Simulation summary

According to PBEsol, tetragonal MgAs2 [I4_122] ([110]–[001] shear strain: +3.6%) has a lowest optical phonon at the zone centre (negative if imaginary) of 73.30 cm⁻¹, a mean lattice thermal conductivity at 300 K of 3.945 W/(m K), a lattice thermal conductivity across the c axis at 300 K of 3.298 W/(m K), a lattice thermal conductivity along the c axis at 300 K of 5.241 W/(m K) and a mean lattice thermal conductivity at 300 K with a single isotope of each element of 3.969 W/(m K).
At the r²SCAN+D3(BJ) level, InGaS2Se [Cmc21] (-0.75% uniaxial strain along [010]) shows a lowest optical phonon at the zone centre (negative if imaginary) of 40.29 cm⁻¹.